Calculated properties

HSE06+D3 predicts that Mg2In2Te2Se3 [C2] has a calculated minimum direct band gap of 2.18 eV, a crystallographic density Dx of 4.89 g/cm³ and an energy relative to competing phases of 78 meV/atom.